First-principles data

| formula | system | functional | remark | log10 of the reaction probability per collision from the gas (300 °C, if the layer doesn't block it) |
|---|---|---|---|---|
| the reaction O2* → 2 O* on Ir(211) precovered with 9.1 O per nm² | 1.09 nm² cell | harmonic transition-state theory on optB88-vdW//rev-vdW-DF2 | the same calculation in rev-vdW-DF2 missed its lab check on clean surfaces' barriers; the layer has a lower arrangement that the search missed; the layer rearranges into a higher form than its reference, and a lower one may exist; the search may have missed a lower arrangement of the layer; any barrier to entering the layer is left out | 0.0 |
| the reaction Ru(CH2CHCHCH2)(PhEt)* → Ru(PhEt)* + CH2CHCHCH2* on Ru(10-15) precovered with 11.8 H per nm² | 1.69 nm² cell, PhEt: ethylbenzene | harmonic transition-state theory on RPBE//rev-vdW-DF2 | may be too fast, as any rise to the separated fragments isn't counted | -8.6 |
| BH3* → BH2* + H* on Mo(110) precovered with 4.5 N(CH3)2/nm² | lateral cell area: 1.12 nm² | harmonic transition-state theory on r2SCAN+rVV10//rev-vdW-DF2 | the same calculation in rev-vdW-DF2 missed its lab check on clean surfaces' barriers; the layer rearranges into a higher form than its reference, and a lower one may exist; any barrier to entering the layer is left out | 0.0 |